First-principles data

Calculations on a (110)-oriented slab of Rb3Bi (thickness of about 10 Å, with substitution of the outermost Rb by Na) with r2SCAN yield a density of states within about 0.2 eV of the Fermi level of 0.539 states/eV per atom.

Calculations on the (1 0 0) facet of Nb6VPt [I4/mmm] (6.8 Å thick film) with HSE06 yield a work function of 4.5 eV.

With PBEsol, we obtain for the (1 0 0) facet of Sc2HfP2 [P4/mbm] (13.8 Å thick film) a density of states within about 0.2 eV of the Fermi level of 0.886 states/eV per atom.

Calculations on MnGa12 [Im-3] with MVS yield a calculated band gap of 0.0 eV.

With HSE06, we obtain for a V_Rh (q = 0) center (5-fold site) in CaRh2Ge2 [P4/nmm] (30-atom supercell, referenced to the pure elements) (remark: doubtful: it includes the strain energy of another functional's geometry) a formation energy of 1.7 eV.

With HSE06, we obtain for a Cu_Co (q = 0) center in Nb2Co3Cu [R-3m] (cell size N_atoms = 24) a density of states within about 0.4 eV of the Fermi level of 0.778 states/eV per atom.

With r2SCAN+rVV10, we obtain for PtSSe [P3m1] a density of states within about 0.4 eV of the Fermi level of 0.100 states/eV per atom.

Calculations on the (1 0 1) facet of Au5Zn4Ge [P4/mmm] (9.4 Å thick film) with HSE06 yield a work function of 4.1 eV.

With SevenNet-0 (machine-learned potential), we obtain for the (100) surface of LaNi2SnP [P4/nmm] (8.5 Å film) a surface energy of 0.8 J/m2.

With r2SCAN+SOC, we obtain for Ta substituting for Bi in rhombohedral Bi [R-3m] (1 in 32) (remark: doubtful) a density of states within about 0.4 eV of the Fermi level of 0.332 states/eV per atom.

With r2SCAN0, we obtain for Ra2CuInO4 [P4/mmm] a calculated widest gap near the Fermi level of 3.804 eV and a calculated gap between filled and empty levels of 3.804 eV.

With r2SCAN+D3(BJ)-ATM, we obtain for a neutral Bi vacancy (5-fold site) in Hf2GaBi3 [P-4m2] (24-atom cell) a density of states within about 0.4 eV of the Fermi level of 0.446 states/eV per atom.

With LDA, we obtain for a sheet of AsP5 (remark: doubtful) an ionization potential of 5.3 eV.

Calculations on a Ta_Zr center (16-fold site) in ZrCuAl2 [C2/m] (1/9 substitution) with BEEF-vdW (remark: doubtful: it includes the strain energy of another functional's geometry) yield a substitution energy of 0.8 eV.

Calculations on Pu4S3OF4 [I-42m] with r2SCAN (remark: doubtful: it includes the strain energy of another functional's geometry) yield a formation energy of -3.0 eV/atom.

With r2SCAN, we obtain for the (11-20) facet of double perovskite La2FeCoO6 [R-3] (8.2 Å thick film) an ionization potential of 4.9 eV.

Calculations on SrRh2Sn2 [I4/mmm] with HSE06 yield a calculated band gap of 0.0 eV.

Calculations on Nb substituting for W in D019 WCo3 [P63/mmc] (1 in 6) with BLYP (remark: doubtful: it includes the strain energy of another functional's geometry) yield a substitution energy of -0.3 eV.

With PBEsol, we obtain for N substituting for O (site 2 of 4) in Ba2CoSi2O7 [C2/c] (1 in 28) a net spin moment of the cell of 13 μB and a largest spin moment on one atom of 2.532 μB.

With r2SCAN, we obtain for RbZnP [P63/mmc] a hole mass (harmonic mean over directions) of 0.216 m_e.

Calculations on the (1 0 0) facet of FeAsO4 [Pmn21] (5.8 Å thick film) with PBEsol+U (remark: not the ground state) yield a magnetic moment of 0.8 μB/atom.

With r2SCAN, we obtain for the (10-10) surface of Cd6SSe5 [P31m] (19.2 Å film) a surface energy of 0.3 J/m2.

With r2SCAN, we obtain for Zr3Ti2TaN6 [C2/m] a lattice constant a of 5.444 Å, a lattice constant b of 9.429 Å, a lattice constant c of 5.429 Å, a density of 8.018 g/cm³, a mean distance to the nearest neighbour of 2.188 Å and a β of the conventional cell of 109.5 °.

With PBEsol, we obtain for a Ta_Cu center in Ti4Cu2O [Fd-3m] (1/8 substitution) a substitution energy of 1.2 eV.

With PBEsol, we obtain for K2LiGaP2 [Ibam] (remark: doubtful) a hole mass (harmonic mean over directions) of 0.816 m_e.

Calculations on the (1 0 0) facet of Ca2MgPt2 [Immm] (8.6 Å thick film) with HSEsol (remark: doubtful: it includes the strain energy of another functional's geometry) yield a surface energy of 1.1 J/m2.

Calculations on NaPrO2 [I41/amd] with r2SCAN+SOC yield a calculated band gap of 0.0 eV.

Calculations on the (0 1 0) facet of Pt5In [C2/m] (8.5 Å thick film) with HSEsol yield a calculated band gap of 0.0 eV.

With optPBE-vdW, we obtain for Mo4RuPt2Ni [Amm2] a density of states within about 0.4 eV of the Fermi level of 1.014 states/eV per atom.

With r2SCAN, we obtain for HfPtNiZn [I-4m2] a density of states within about 0.4 eV of the Fermi level of 0.438 states/eV per atom.

Calculations on a V_Mo (q = 0) center (site 1 of 3) in ordered W0.5Mo0.5 [Amm2] (supercell of 36 atoms, under molybdenum-rich conditions) with r2SCAN (remark: doubtful) yield a formation energy of 3.5 eV.

With PBEsol, we obtain for Fe4CoPt2Ni [P4mm] a density of states within about 0.2 eV of the Fermi level of 0.835 states/eV per atom, a spin polarisation near the Fermi level of -56.25 %, a shear modulus (Hill average) of 98.00 GPa, a Young's modulus (Hill average) of 256.5 GPa, an elastic constant C11 of 380.4 GPa and an elastic constant C12 of 99.64 GPa.